First-principles data

| compound | space group | case | theory | near-Fermi-level density of states (DOS, window half-width ≈ 0.4 eV) [states/eV per atom] |
|---|---|---|---|---|
| ScAlGe | P4/nmm | neutral Al vacancy, 24-atom cell | r²SCAN+SOC | 0.487 |